Calculated properties

eta-AuSn$_{4}$ (Ccce, orthorhombic) by LDA (remark: doubtful: it includes the strain energy of another functional's geometry) → formation energy -0.12 eV per atom; vs experimental value: AuSn4 (η, Aea2): formation enthalpy -38.7 kJ/mol, or -0.0802 eV/atom (273 K)
AgCuPdAl (F$\bar{4}$3m, cubic), lattice fixed to that of AgCuPdSn by PBEsol → mean distance to the nearest neighbour 2.744 Å, mean distance from the Al site to its 8 nearest neighbours 2.744 Å